N on O's site in amorphous In-Ga oxide (In:Ga = 1:1), at an O site originally bonded to Ga at 1.82 Å, Ga at 2.01 Å, In at 2.16 Å, In at 2.20 Å; HSE06 (relaxed in HSE06) (remark: a learned potential made the glass; not checked against measurements, and a related check on crystals missed; the RPA puts such levels lower in energy; one site in one model; includes a lasting rearrangement of the glass); transition level below conduction band (+1/-1): 0.17 eV
clean 2×1-reconstructed Si(001) surface containing rebonded SB steps, reaction SiH2Cl2(g) → SiHCl2* + H* (dissociative adsorption) at two neighbouring rebonded atoms at a step's foot (bare Si and bare Si), 4.73 nm² cell; HSE06-D3(BJ)//r2SCAN+rVV10 (remark: r2SCAN+rVV10 missed its lab check on barriers; a structure isn't fully relaxed; the steps were kept buckled, though a level form with spins is lower in some methods); reverse barrier: 2.05 eV
gaseous 2,2,6,6-tetramethyl-3,5-heptanedione (enol) (Hthd), C atom (bonded to 3 H and C; C-C 1.54 Å; the higher in binding energy of 2 such; one of 2 alike), isolated molecule; r2SCAN+rVV10; bond length C-H: 1.09 Å
6-layer stack of InSe in AbbA BccB AbbA BccB AbbA BccB stacking, sites lettered from the bottom, anions in capitals; rev-vdW-DF2 (remark: not checked against measurements); spacing between the facing atomic planes of layers 1 and 2 (from the bottom): 3.013 Å; spacing between the facing atomic planes of layers 2 and 3 (from the bottom): 3.006 Å; spacing between the facing atomic planes of layers 3 and 4 (from the bottom): 3.004 Å; spacing between the facing atomic planes of layers 4 and 5 (from the bottom): 3.007 Å; spacing between the facing atomic planes of layers 5 and 6 (from the bottom): 3.015 Å
ZrO2:Tb (Pca2₁, 6.25% cation-site substitution, 1.56% of O sites vacant for charge balance), stress-free, one quasi-random Zr30Tb2O63 cell; r2SCAN+rVV10 (remark: not checked against measurements); lattice constant a: 5.275 Å; lattice constant b: 5.086 Å; lattice constant c: 5.122 Å
GaN in the P63mc structure containing 9.2×10²⁰ sulfur impurities per cubic centimeter on 2.08% of the nitrogen lattice positions, periodic array of neutral dopants, at the undoped r2SCAN lattice, no spin-orbit coupling; TASK on r2SCAN geometries (remark: not checked against measurements); dopant scattering potential for electrons (rms matrix element times cell volume, between states 0.61 Å⁻¹ apart and 1.21 eV from the band edge): 44 eV Å³
wurtzite Al0.83Sc0.17N with 4.17% In on the cation sublattice, stress-free, one quasi-random Al38Sc8In2N48 cell, uniform polarization reversal through the layered hexagonal structure; DFT (r2SCAN) (remark: the same calculation in r2SCAN+rVV10 missed its lab check; real films switch at far lower fields); intrinsic coercive field from the path's steepest slope (forward): 24.6 MV/cm; intrinsic coercive field from the path's steepest slope (backward): 24.5 MV/cm
α-germanium, substitutional Au dopant, charge -1; DFT (r2SCAN) (remark: rough, as its electronic state depends on the k-points; sensitive to a small gap between the defect's levels); stretching force constant between Au and Ge (the 3 nearest Ge): 7.0 eV/Å²; stretching force constant between Au and Ge (the 4th nearest Ge): 5.7 eV/Å²